MACE-MPA-0 (machine-learned potential) run on (100) Si2CGe surface (#31), 6.7-Å-thick slab finished: surface energy = 1.1 J/m²
DFT (PBE) run on CuInSSe (#160) finished: lowest optical phonon at the zone centre (negative if imaginary) = 39.36 cm⁻¹
LAK run on ordered Cd0.4Zn0.6S0.6Se0.4 (#160) finished: computed smallest direct gap = 2.140 eV
DFT (PBEsol) run on ordered ZnSe0.25Te0.75 (#38), Ga replacing Zn (Ga_Zn) (next to 1 Se and 3 Te), doped with 6.25% gallium finished: lattice constant a = 4.229 Å, lattice constant b = 8.489 Å, lattice constant c = 11.96 Å, mean distance from the doped site to its 4 nearest neighbours = 2.693 Å, change in volume per atom = 1.131 %
PET-OMAD-S (machine-learned potential) run on NbWMo2S8 (P1), neutral H interstitial, 24-atom cell, from the pure elements (remark: doubtful: it includes the strain energy of another functional's geometry) finished: formation energy = 0.0 eV
PBE+D3(BJ) run on SnO2 (#164), two-dimensional structure, 1-layer finished: computed band gap = 2.6 eV [experiment: bulk SnO2 (P42/mnm): band gap = 3.54 eV]
PET-OMAD-S (machine-learned potential) run on CuPt-ordered Ga0.5Al0.5As (#160), Zn replacing Ga (Zn_Ga), 1-in-7 replacement finished: substitution energy = 0.6 eV
DFT (PBE) run on rock-salt HfN (Fm-3m), (001) surface, 13.6 Å film finished: mean distance to the nearest neighbour = 2.214 Å, distance between the film's outermost nuclei = 11.49 Å, shortest distance between two atoms = 2.119 Å
PET-OMat-S (machine-learned potential) run on Zn2AlCr3S8 (R-3m) finished: volume = 18 Å³ per atom
GFN1-xTB (tight binding) run on PbGe2Si3C6 (#157) finished: transverse speed of sound in a polycrystal = 4.343 km/s, elastic Debye temperature = 620.0 K
DFT (PBEsol) run on TiNbRu2 (P4/mmm) finished: density of states within about 0.2 eV of the Fermi level = 0.753 states/eV per atom, mean Fermi velocity = 3.534 10⁵ m/s, shear modulus (Hill average) = 92.43 GPa, Young's modulus (Hill average) = 246.4 GPa, elastic constant C11 = 385.3 GPa, elastic constant C12 = 159.8 GPa
RPBE+D3 run on (110) zinc-blende CdO surface, 9.1-Å-thick slab finished: electron affinity = 4.9 eV
DFT-LDA run on TaWMo2Se8 (#187), neutral H in an interstitial position (H_i), 36-atom cell, μi = μi(pure element) (remark: doubtful: it includes the strain energy of another functional's geometry) finished: formation energy = 0.6 eV
DFT (PBEsol) run on rutile (TiO2) finished: lattice constant a = 4.598 Å, lattice constant c = 2.947 Å [experiment: a = 4.594, c = 2.962 Å (rutile)]
DFT (PBEsol) run on (001) C49 ZrSi2 surface, 3.7-Å-thick slab finished: work function = 4.2 eV [experiment: ZrSi2 (Cmcm): work function = 3.8 eV (298 K)]
DFT-LDA run on Ge2As2Te5 (P-3m1), neutral Ge vacancy, 36-atom cell, from the pure elements (remark: doubtful: it includes the strain energy of another functional's geometry) finished: formation energy = 0.8 eV